Calculated properties

Co at the Σ5(001) twist GB in fcc Ir, Ir-site substitution, solute areal density 2.71 nm⁻² / DFT-PBEsol (remark: the functionals differ on the solute's moment) / magnetic moment of the Co solute: 1.04 μB